Calculated properties

[PBE0-D3(BJ)//ωB97X-D3(BJ)] vapor-phase ligand metathesis of TiF4 with In(CH3)3 giving Ti(CH3)F3 and In(CH3)2F (remark: not checked against measurements; the saddle lies below the separated products; a lower saddle may exist): enthalpy of activation at 298 K (singlet pathway, from separated reactants) = 4.2 kJ/mol
[B2GP-PLYP-D3(BJ)//ωB97X-D3(BJ)] gas-phase dissociative ionization e⁻ + Hf(SiCl3)(NMe2)3 → Hf(NMe2)3⁺ + SiCl3 + 2 e⁻ (remark: not checked against measurements): thermochemical threshold at 0 K = 8.86 eV